First-principles data

NaTl2LuF6 in Fm-3m, #225 by r²SCAN => net moment 0.00 μB per atom
YbP2O4Cl in Pmmm, #47 by the free ion's multiplets => free f ion's effective moment at 300 K 4.5 μB
CaPdIn2 in Cmcm by r²SCAN => shear modulus 30 GPa, Young's modulus 77 GPa
CsBiTe2 in R-3m, #166 by r2SCAN+rVV10 => density 6.14 g/cm³, energy above competing phases -25 meV/atom, cohesive energy 2.83 eV/atom
MgCo4P2 in P4_2/mnm, #136 by r²SCAN => largest atomic moment 0.80 μB, magnetisation 0.00 T, size of the spin polarisation at Fermi level 0.0 %, lead of parallel spins over the best other order -21.1 meV per magnetic atom
RbBe3O2N in Amm2, #38 by r2SCAN+rVV10 => net moment 0.00 μB per atom
Tl2HgTe4 in I-4 by HSE06 => computed least direct gap 0.43 eV
MgHfO3 in Pnma, #62 by PBE => energy of formation -3.06 eV per atom
RbCoO2 in P4/nmm, #129 by r2SCAN+rVV10 => density 4.87 g/cm³, energy above competing phases 31 meV/atom, cohesive energy 4.33 eV/atom [observed: RbCoO2 (orthorhombic, Pbca): density 4.46 g/cm³ (powder, directly measured, not X-ray density)]
LaBC5 in Amm2 by r²SCAN => volume 11.0 Å³ per atom
PbPtBr6 in P4_2/m, #84 by HSE06 => computed least direct gap 2.33 eV
spinel FeCr2O4 by r²SCAN => largest atomic moment 3.22 μB, magnetisation 0.32 T [observed: saturation moment per atom 0.11 μB (spinel)]
Ce2ThN in P4/nmm, #129 by r²SCAN => computed band gap 0.00 eV
MnCl in R-3m by r²SCAN => density 3.47 g/cm³, energy above competing phases 166 meV/atom, cohesive energy 3.31 eV/atom
Th2Os2I in P6_3/mmc, #194 by r2SCAN+rVV10 => net moment 0.04 μB per atom
AgCdPS4 in I-4 by r²SCAN => energy of formation -0.43 eV per atom
CaV2O6 in C2/m, #12 by r2SCAN+U => volume 14.2 Å³ per atom
CsCoF4 in P4/mmm by r2SCAN+rVV10 => energy of formation -2.59 eV per atom
rock-salt UN by PBE => energy of formation -1.28 eV per atom [observed: formation enthalpy -294.6 kJ/mol (298 K)]
HgAu2S2 in C2/m, #12 by r2SCAN+rVV10 => volume 23.9 Å³ per atom
V2OSe2 in I4/mmm by r²SCAN => density 4.77 g/cm³, energy above competing phases 62 meV/atom, cohesive energy 4.94 eV/atom, states at Fermi level 0.40 per eV per atom
WMoTe4 in P-3m1, #164 by HSE06 => computed least direct gap 1.24 eV
MnBe5 in F-43m, #216 by r²SCAN => volume 8.8 Å³ per atom
Tl2HgSiTe4 in C222, #21 by HSE06 => computed band gap 0.63 eV
IrAlSi in P2_1/m, #11 by r²SCAN => net moment 0.00 μB per atom
KReCl6 in C2/c, #15 by r²SCAN => computed band gap 0.00 eV
chalcopyrite ZnGeP2 by DD-RSH-CAM with spin-orbit coupling => computed band gap 1.89 eV [observed: band gap 2.1 eV (single crystal, 300 K)]
CrZnAsSe in P3m1, #156 by r²SCAN => density 5.68 g/cm³, energy above competing phases 171 meV/atom, cohesive energy 3.05 eV/atom, states at Fermi level 0.18 per eV per atom
YNiAl in P-62m by r²SCAN => shear modulus 38 GPa, Young's modulus 100 GPa
Rb2CuCl3 in Pnma, #62 by HSEsol => volume 27.8 Å³ per atom
SnGe8Si in I-4 by HSE06 => computed band gap 0.79 eV
Lu2Zr3O9 in C2, #5 by r²SCAN => volume 12.3 Å³ per atom